DFT results

Within transition-state theory on ωB97M-V//r2SCAN+rVV10, Mo(CO)6 adsorbed on a full inhibitor layer of butanoic acid (bound by nPrCOOH + OH* → C4H7O2* + H2O; 3.4 per nm²), less one molecule per cell, on amorphous SiO2 with 4.1 OH per nm² (1.45 nm² cell) (remark: not checked against measurements; one patch of a glass that a learned potential made; the slab has a lower form; with estimated vibrations) is found to have a Arrhenius activation energy of molecular desorption (250 °C) of 0.62 eV, a log10 of the rate constant of molecular desorption in s⁻¹ (150 °C) of 9.0, a log10 of the rate constant of molecular desorption in s⁻¹ (250 °C) of 10.5 and a log10 of the rate constant of molecular desorption in s⁻¹ (350 °C) of 11.4.
Ethanol adsorbed on bare W(110) (1.13 nm² cell) was studied in transition-state theory on rev-vdW-DF2//r2SCAN+rVV10 (remark: this method missed its lab check on desorption), where its Arrhenius activation energy of molecular desorption (250 °C) equals 0.86 eV, its log10 of the rate constant of molecular desorption in s⁻¹ (150 °C) equals 6.1, its log10 of the rate constant of molecular desorption in s⁻¹ (250 °C) equals 8.0, its log10 of the rate constant of molecular desorption in s⁻¹ (350 °C) equals 9.4 and its log10 of the rate constant of molecular desorption in s⁻¹ (450 °C) equals 10.3.
Tetraisopropoxohafnium adsorbed on a full inhibitor layer of acetic acid (bound by AcOH + NH2* → C2H3O2* + NH3; 4.3 per nm²), less one molecule per cell, on amorphous Si3N4 with 4.3 NH2 and 4.3 NH per nm² (1.16 nm² cell) was studied in transition-state theory on ωB97M-V//r2SCAN+rVV10 (remark: not checked against measurements; crowded by its periodic images; one patch of a glass that a learned potential made; the slab has a lower form; with estimated vibrations), where its Arrhenius activation energy of molecular desorption (250 °C) equals 1.49 eV, its log10 of the rate constant of molecular desorption in s⁻¹ (150 °C) equals 5.5, its log10 of the rate constant of molecular desorption in s⁻¹ (250 °C) equals 8.9 and its log10 of the rate constant of molecular desorption in s⁻¹ (350 °C) equals 11.2.
Bis(ethylcyclopentadienyl)ruthenium adsorbed on a full inhibitor layer of trimethoxy(propyl)silane (bound by Si(nPr)(OMe)3 → SiC6H15O3* + ½ H2; 1.9 per nm²) on clean Ru(0001) (1.57 nm² surface unit cell) was studied in transition-state theory on r2SCAN+rVV10 (remark: not checked against measurements; with estimated vibrations), where its Arrhenius activation energy of molecular desorption (250 °C) equals 0.74 eV, its log10 of the prefactor of molecular desorption in s⁻¹ (250 °C) equals 18.2, its log10 of the rate constant of molecular desorption in s⁻¹ (150 °C) equals 9.4, its log10 of the rate constant of molecular desorption in s⁻¹ (250 °C) equals 11.1 and its log10 of the rate constant of molecular desorption in s⁻¹ (350 °C) equals 12.2.